Pb3Sn3S5Se (space group No. 8), -3% biaxial strain in the (001) plane | PET-OMat-S (machine-learned potential) | mean in-plane stress σ_∥ (positive = tensile): -1.996 GPa
lutetium tantalum niobium oxide Lu2TaNbO8 (space group No. 3), -2.4% biaxial strain in the (010) plane | DFT (PBE) | mean in-plane stress σ_∥ (positive = tensile): -8.081 GPa
Ni-Cu-Al compound NiCuAl2 (space group No. 123), +2.4% biaxial strain in the (001) plane | DFT (PBEsol) (remark: doubtful) | mean in-plane stress σ_∥ (positive = tensile): 3.056 GPa
wurtzite ZnO, -2.4% biaxial strain in the (0001) plane, other dimensions held | DFT (PBEsol) | mean in-plane stress σ_∥ (positive = tensile): -8.542 GPa
pyrochlore AgTaO3 (space group No. 227), +2.4% biaxial strain in the (110) plane | r2SCAN meta-GGA | mean in-plane stress σ_∥ (positive = tensile): 6.123 GPa
high quartz (SiO2), -3% biaxial strain in the (0001) plane, other dimensions held | DFT (PBEsol) | mean in-plane stress σ_∥ (positive = tensile): -8.774 GPa
Sn4SeTe3 (space group No. 123), -1.5% biaxial strain in the (001) plane | r2SCAN meta-GGA | mean in-plane stress σ_∥ (positive = tensile): -2.219 GPa
Cd2Zn6S7Se (space group No. 156), +1.6% biaxial strain in the (0001) plane, other dimensions held | DFT (PBEsol) (remark: doubtful) | mean in-plane stress σ_∥ (positive = tensile): 2.478 GPa
Fe-Pt-Ni compound FePt3Ni2 (space group No. 47), +1.5% biaxial strain in the (001) plane | DFT (PBE) | mean in-plane stress σ_∥ (positive = tensile): 5.496 GPa
barium lanthanum niobium oxide Ba2LaNbO6 (space group No. 12), -3% biaxial strain in the (100) plane, other dimensions held | DFT (PBEsol) | mean in-plane stress σ_∥ (positive = tensile): -11.58 GPa
MgYAuPb (space group F-43m), +2% biaxial strain in the (001) plane | AM05 | mean in-plane stress σ_∥ (positive = tensile): 1.636 GPa
Mo4SSeTe6 (space group P3m1), +3% biaxial strain in the (10-10) plane | rev-vdW-DF2 | mean in-plane stress σ_∥ (positive = tensile): 2.368 GPa
Co-Pd-Cu compound CoPdCu (space group No. 164), +0.75% biaxial strain in the (0001) plane | DFT (PBEsol) (remark: doubtful) | mean in-plane stress σ_∥ (positive = tensile): 2.581 GPa
NbPt3S6Se2 (space group No. 10), -3% biaxial strain in the (100) plane | optB88-vdW | mean in-plane stress σ_∥ (positive = tensile): -4.108 GPa
tungsten molybdenum oxide W2MoO9 (space group No. 65), +2.25% biaxial strain in the (001) plane | DFT (PBE) | mean in-plane stress σ_∥ (positive = tensile): 8.985 GPa
Ge3Si3N8 (space group Pm), +2% biaxial strain in the (010) plane, other dimensions held | DFT (PBEsol) | mean in-plane stress σ_∥ (positive = tensile): 9.624 GPa